Computed values

Crystal; Space group; Case; Method; Remark; Result
monoclinic Au4Ca3Ge2; C2/m; -; WC; -; near-Fermi-level density of states (DOS, window half-width ≈ 0.2 eV) 0.451 states/eV per atom
orthorhombic GaNi4Sc; Cmmm; neutral Ga(Sc), 36-atom supercell; r2SCAN+rVV10; -; near-Fermi-level density of states (DOS, window half-width ≈ 0.4 eV) 0.667 states/eV per atom
monoclinic PbIn4Ge3Te4; Pm; -; HSE06+D3(BJ); doubtful: it includes the strain energy of another functional's geometry; ΔEf -0.2 eV/atom
orthorhombic Pd6Pt2V; Fmmm; (100) surface, t_film = 7.7 Å; GGA-PBEsol; -; near-Fermi-level density of states (DOS, window half-width ≈ 0.2 eV) 1.158 states/eV per atom